First-principles data

We ran HISS on a (10-10)-oriented Ba2RhNi2 surface (R-3m) (3.7 Å film) and found that its calculated VBM–CBM gap is 0.00 eV.
When a (1 0 0)-oriented Sc2S surface (P4/nmm) (10.8 Å film) is calculated with hybrid DFT (HSE06), the calculated VBM–CBM gap is 0.00 eV.